Calculated properties

tetragonal Rb4NaInLi2Te4 [I-42m, #121] by TASK → orientationally averaged effective hole mass (harmonic average) 0.801 m₀
AsGaO3 [P4mm] by TASK → electron effective mass 0.35 m₀